trigonal Hf3Mo2WC3N3 (space group P31m, no. 157)
functional: PBEsol
lattice constant a: 5.144 angstrom
lattice constant c: 5.736 angstrom
ρ: 12.50 g/cm^3
⟨d_NN⟩: 2.196 angstrom
min. W–1NN distance: 2.152 angstrom
maximum distance from W to its first-shell neighbors: 2.179 angstrom

monoclinic AgHgSbS3 (space group Cc, no. 9), on the lattice of AgHgAsS3
functional: LDA
electron effective mass: 0.51 m_0